{"compound": "Ti5VGa6", "space_group": "Immm", "method": "PET-OMat-S (machine-learned potential)", "remark": "without LO-TO splitting", "highest-frequency Γ mode without LO–TO splitting [cm⁻¹]": 274}
{"compound": "Hf4SbAsP2", "space_group": "P-6m2", "method": "DFT (PBEsol)", "remark": "without LO-TO splitting", "highest-frequency Γ mode without LO–TO splitting [cm⁻¹]": 388}